Simulation summary

Calculations on hexagonal lithium zinc antimonide(10-10) (15.5 Å thick film) with PET-MAD-S 1.6+D3(BJ) (machine-learned potential) yield a surface formation energy of 1.19 J/m^2.
With HSE06@PBE, we obtain for CsCl-type cesium iodide(110) (9.9 Å thick film) a calculated minimum direct energy gap of 4.151 eV. When bulk CsI (CsCl type, Pm-3m) is measured, the band gap is 6.1 eV.